AlInSb2 in P3m1
functional: GGA-PBE
bulk elastic modulus: 41 GPa